{"compound": "bare Ru(0001) surface relative to amorphous Ta2O5 with 4.7 OH nm⁻²", "system": "initial uptake of tricarbonyl(trimethylenemethane)ruthenium after the inhibitor bis(dimethylamino)dimethylsilane (100 Pa; a full layer wherever it stays), precursor pressure of 10 Pa", "method": "transition-state theory on optB88-vdW//r²SCAN+rVV10 (no better than guessing on published processes)", "remark": "r2SCAN+rVV10 missed its lab check on sticking probabilities; first steps on ideal surfaces, not a film's selectivity; one patch of a glass that a learned potential made; the slab has a lower form; this approach missed its lab check on selectivity; uptake on Ru(0001) may be too high", "log10 uptake rate on Ru(0001) minus log10 uptake rate on Ta2O5 at 150 °C": 6.9, "log10 uptake rate on Ru(0001) minus log10 uptake rate on Ta2O5 at 250 °C": 5.5}